TiPd3 (space group I4/mmm, #139), neutral V_Pd defect (site 2 of 2), 32-atom cell, Pd-rich; DFT-HSE06 (remark: doubtful: it includes the strain energy of another functional's geometry); defect formation energy: 2.33 eV
Sr2Ag3Zn (space group Fmmm, #69); r2SCAN+SOC; electronic DOS in a window of about ±0.4 eV centered on the Fermi energy: 0.495 states/eV per atom